DFT results

Mo3NbS4Se4 (P3m1, trigonal) by PBE+D2 -> density of states within about 0.4 eV of the Fermi energy 0.213 states/eV per atom
GdPrS3 (Cmcm, orthorhombic) by PBE+U -> V/N 24.8 Å³ per atom